Computed values

We ran HSE06 on r2SCAN+rVV10 geometries on Ca-doped tetragonal (P42/nmc) Hf0.5Zr0.5O2 with Ca on 3.12% of cation sites and compensating vacancies on 1.56% of O sites (clamped to the polar phase's (111) plane at +1% biaxial strain, in its own lowest orientation, one quasi-random Zr16Hf15CaO63 cell) (remark: not checked against measurements) and found that its calculated band gap (counting any defect levels) is 5.7 eV.
We ran DFT (r2SCAN) on a nearest-neighbor H_i–N_i pair in wurtzite aluminium nitride (charge 0, C1 symmetry, local vibrational mode: the 4th highest of 4, a bend or wag of H across its bond to N) and found that its harmonic wavenumber is 975 cm-1 and its harmonic wavenumber (¹⁵N in place of ¹⁴N at the defect's N) is 975 cm-1.
When W-substituted orthorhombic Pca2_1 Hf0.5Zr0.5O2 (W on 12.5% of cation sites) compensated by vacancies on 6.25% of cation sites (stress-free, one quasi-random Zr14Hf12W4O64 cell, single domain, axis 1 the long one and 3 along the polarization as counted from fluorite) is calculated with DFT (r2SCAN) (remark: not checked against measurements; the polar phase is strongly distorted), the elastic constant C11 is 194 GPa, the elastic constant C22 is 295 GPa, the elastic constant C33 is 284 GPa, the elastic constant C23 is 112 GPa, the elastic constant C13 is 50 GPa and the elastic constant C12 is 102 GPa.
When an O atom (neighbours Ga at 1.88 Å (which has 4 O), In at 2.04 Å (4 O), In at 2.19 Å (4 O); 3.09 Å from the defect) at an O vacancy (charge +2; the missing O was bonded to 1 In, 1 Ga and 1 Zn; nearest metals In at 2.4 Å, Zn at 2.5 Å, Ga at 3.0 Å, Ga at 3.4 Å and Zn at 3.8 Å) in amorphous InGaZnO4 of low density (4.75 g/cm³) is calculated with r2SCAN ΔSCF (remark: not checked against measurements; a learned potential made the glass; includes a lasting rearrangement of the glass; without the cell's charged background, about 0.2 eV higher per unit of positive charge), the core-level O 1s binding-energy shift (relative to its element's mean in the defect-free film) is 0.51 eV.
When a 2-atom cobalt cluster supported on monolayer HfS2 in the 1T phase (lowest form found, unreacted with the surface) is calculated with r2SCAN+rVV10 (remark: this method missed its lab check; rests on an intact structure that is metastable against reacting with the surface; the reference is hcp Co, though this method puts fcc lower), the energy per atom relative to the bulk metal is 1.57 eV.
When β-Ga2O3 (C2/m) with Nb on 4.17% of the Ga sites (1.6×10²¹ cm⁻³) (periodic array of neutral dopants, site beside 6 O, at the undoped r2SCAN lattice, site symmetry m, no spin-orbit coupling) is calculated with TASK on r2SCAN geometries (remark: not checked against measurements; one dopant per cell can't show mixed charge states; dopant states pin the Fermi level, so the carrier count is an estimate), the number of free electrons per dopant is 0.11.
When SiMe3(NMe2) adsorbed on Si(100)-(2×1), with one H on each dimer atom (coverage 0.85 per nm², intact) is calculated with CCSD(T)-corrected RPA+rSE//r2SCAN+rVV10 (remark: not checked against measurements), the adsorption energy (negative if bound) is -0.42 eV.
We ran HSE06 ΔSCF on r2SCAN+rVV10 geometries on a surface Hf atom (bonded to 6 O, and to Cl of the adsorbate; 1.9 Å below the adsorbate-free surface's top heavy atom) beside intact adsorbed Cl2 on hydroxylated (-111) surface of monoclinic HfO2 with 2.3 terminal and 2.3 bridging OH groups per nm² (coverage 0.76 per nm²) (remark: its lab check passed, but had no case like this; its calibration, in a metal, may not carry over; less sure for a transition metal in a compound) and found that its core-level Hf 4f7/2 binding energy (from the vacuum level of the adsorbate-free surface, calibrated to one measured line) is 21.53 eV.
We ran r2SCAN+rVV10 on antipolar orthorhombic (Pbca) HfO2 with Gd on 6.25% of the cation sites and Nb on 6.25% of the cation sites (stress-free, one quasi-random Hf28Gd2Nb2O64 cell) and found that its mean Bader charge of Gd is 2.21 e, its mean Bader charge of Hf is 2.73 e, its mean Bader charge of Nb is 2.89 e and its mean Bader charge of O is -1.35 e.
When wurtzite GaN doped with 33.3% Y on the cation sites ((0001) film at 0% biaxial strain, one quasi-random Ga32Y16N48 cell, uniform polarization reversal through the layered hexagonal structure) is calculated with DFT (r2SCAN) (remark: not checked against measurements), the switching barrier is 322.8 meV per formula unit and the energy of the reversed state relative to the start, with the dopants left in place is 0.5 meV per formula unit.
When 2H-stacked MoSe2 (P63/mmc) in which niobium substitutes for 3.12% of the molybdenum atoms (impurity density 5.0×10²⁰ cm⁻³) (bulk layered crystal, periodic array of neutral dopants, at the undoped r2SCAN+rVV10 lattice, no spin-orbit coupling) is calculated with TASK on r2SCAN+rVV10 geometries (remark: not checked against measurements), the shift of the valence band edge on doping (aligned at the host's cores) is 0.059 eV, the spectral weight kept by the valence band edge is 96 %, the share of the valence band edge on Nb is 3.0 %, the shift of the conduction band edge on doping (aligned at the host's cores) is 0.023 eV, the spectral weight kept by the conduction band edge is 98 % and the share of the conduction band edge on Nb is 0.5 %.
When the removal of one surface atom as SiI4(g) on initially clean NiSi(010) (Pnma setting, b the shortest axis) after adsorption of 7.1 I/nm² (1.13 nm² cell) is calculated with r2SCAN+rVV10 (remark: not checked against measurements; a rebuilt layer, which a real surface needn't reach; an upper bound; the starting surface has a lower form), the removal energy (at the easiest site found, with any ligands taken from the surface) is 4.32 eV.
We ran ωB97M-V//ωB97X-D3(BJ) on gaseous GaF2Br (name: bromodifluorogallium) and found that its change in the cation's energy on relaxing from the neutral's geometry is -0.52 eV and its change in the anion's energy on relaxing from the neutral's geometry is -1.26 eV.
We ran ωB97M-V//PBE0-D3(BJ) on the gas-phase reaction Ta(vinyl)F4 → TaF4 + vinyl (remark: not checked against measurements) and found that its bond dissociation enthalpy at 298 K is 323.0 kJ/mol, its Gibbs energy of reaction at 298 K and 1 bar is 271 kJ/mol, its Gibbs energy of reaction at 500 K and 1 bar is 234 kJ/mol and its Gibbs energy of reaction at 700 K and 1 bar is 198 kJ/mol.
When a Si atom (bonded to 3 Cl and Si; one of 2 alike) of intact adsorbed Si2Cl6 on adsorbate-free Ru(0001) (coverage 0.99 per nm²) is calculated with r2SCAN ΔSCF on r2SCAN+rVV10 geometries (remark: not checked against measurements; at best metastable, as a reacted form is lower), the core-level Si 2p3/2 binding-energy shift (relative to Si bonded to 3 Cl and Si in gaseous Si2Cl6, after adding the adsorbate-free surface's work function) is -1.21 eV, the initial-state part of the Si 2p3/2 shift (relative to Si bonded to 3 Cl and Si in gaseous Si2Cl6, after adding the adsorbate-free surface's work function) is 1.08 eV and the final-state (screening) part of the Si 2p3/2 shift (relative to Si bonded to 3 Cl and Si in gaseous Si2Cl6, after adding the adsorbate-free surface's work function) is -2.29 eV.
When one Pt atom on free-standing pristine graphene, at 4% biaxial tension (at the transition state for passing through) is calculated with r2SCAN+rVV10, the distance from the sheet's mid-plane is 0.26 Å, the Bader charge of Pt is 0.49 e, the Hirshfeld moment of Pt is 0.00 μB, the net spin moment is 0 μB, the shortest Pt-C distance is 1.96 Å and the deformation energy of the sheet is 12.49 eV.